Computed values

- CdPbHg4Zn2Te8 (space group Cm, no. 8): HSE06 computed smallest direct gap 0.699 eV
- C3H12GaN (space group R3m, no. 160): CAM-B3LYP computed smallest direct gap 10.06 eV
- K2LaSbTe3S (space group Pm, no. 6): AM05 computed smallest direct gap 1.605 eV
- CsNa2As (space group Pmmn, no. 59): r2SCAN computed smallest direct gap 0.644 eV
- AlGaS2Se (space group Cmc21, no. 36), ε_biax = +0.8% in the (010) plane: mTASK computed smallest direct gap 3.750 eV
- BiAlO3 (space group R3c, no. 161), at the lattice parameters of BiFeO3: r²SCAN+rVV10 computed smallest direct gap 3.506 eV
- CBr4N2S3 (space group Pna21, no. 33), under an applied pressure of 2 GPa: HISS computed smallest direct gap 2.475 eV, hole effective mass mh* harmonically averaged over directions 2.018 m0
- La2NP (space group P4/nmm, no. 129), under an applied pressure of 2 GPa: HSE06 computed smallest direct gap 0.400 eV